Q: What does r2SCAN give for WTi2O6 (C2)?
A: The density of states within about 0.2 eV of the Fermi level is 0.216 states/eV per atom, the spin polarisation near the Fermi level is 71.13 % and the largest spin moment on one atom is 0.851 μB.

Task: estimate the rev-vdW-DF2 result for C12H14N4O6Hg (P-1).
Answer: calculated band gap 2.11 eV

Q: What does PET-OMat-S (machine-learned potential) give for CoCu (R-3m)?
A: The bulk modulus is 169 GPa.

Q: What does PBEsol give for MgSc2N (P6_3/mmc) (+1.5% isotropic strain within the (0001) plane)?
A: The calculated band gap is 0.00 eV.

Q: What does r2SCAN give for Fe2NiB (I-4) (+4.5% axial strain in the [100] direction) (remark: doubtful: the cells may differ in a second way, such as a distortion that only some of them made, so their differences needn't come from the stated change)?
A: The magnetic moment is 1.34 μB per atom.

Task: estimate the LAK result for LaAg2BiO2Se2 (P4mm).
Answer: volume 20.9 Å³ per atom

Task: estimate the r2SCAN result for manganese(II) oxide (MnO) (Cm) (external pressure of 8 GPa).
Answer: largest spin moment on one atom 4.276 μB
Experimentally, MnO (Fm-3m) at ambient pressure has an ordered moment of 5 μB (for Mn, neutron diffraction).

Task: estimate the GLLB-SC result for krypton (Kr) (Fm-3m) (remark: doubtful).
Answer: hole mass (harmonic mean over directions) 3.229 m_e

Task: estimate the r2SCAN result for LiBaOH (P4/nmm).
Answer: electron effective mass 0.49 electron masses

Task: estimate the rVV10 result for C7H9NO2S (P1) (external pressure of 2 GPa) (remark: doubtful: the cell isn't fully relaxed).
Answer: hole mass (harmonic mean over directions) 2.484 m_e

Task: estimate the PBEsol result for Sc3PbO (Pm-3m).
Answer: Poisson's ratio (Hill average) 0.353, longitudinal speed of sound in a polycrystal 4.658 km/s, transverse speed of sound in a polycrystal 2.222 km/s and elastic Debye temperature 287.6 K

Q: What does HSE06 give for Zn3HfRh8 (P3m1)?
A: The density of states within about 0.4 eV of the Fermi level is 0.419 states/eV per atom.

Task: estimate the PBEsol result for CdSn3Te4 (R-3m).
Answer: formation energy -0.28 eV per atom

Task: estimate the PBEsol result for Fe2NiZnP (P4/mmm) (remark: not the ground state).
Answer: density of states within about 0.2 eV of the Fermi level 0.826 states/eV per atom, spin polarisation near the Fermi level -51.45 %, elastic constant C11 322.0 GPa, elastic constant C12 15.02 GPa, elastic constant C13 30.61 GPa and elastic constant C33 341.6 GPa

Task: estimate the HSE06+BSE result for beta-TaNO (external pressure of 10 GPa).
Answer: refractive index at 589 nm with excitons 2.939

Task: estimate the PBEsol result for In2GaN3 (Immm) (remark: without LO-TO splitting).
Answer: highest zone-center phonon 539 cm⁻¹